* gaseous AsCl2(OtBu): PBE0-D3(BJ) d_As-Cl (central atom-ligand bond) 2.205 Å, d_As-O (central atom-ligand bond) 1.729 Å, partial charge on the central As from IAO population analysis 0.98 e, Bader partial charge on the As centre 1.56 e